Task: estimate the PBEsol result for the (001) surface of orthorhombic TiNiSi in Pnma (7.0 Å film).
Answer: D(E) averaged from about 0.2 eV below to about 0.2 eV above E_F 1.026 states/eV per atom

Task: estimate the LDA result for the epsilon-Cu₃Sn (100) surface in Pmmn, #59 (film thickness 6.4 Å) (remark: doubtful: it includes the strain energy of another functional's geometry).
Answer: specific surface energy 1.55 J/m2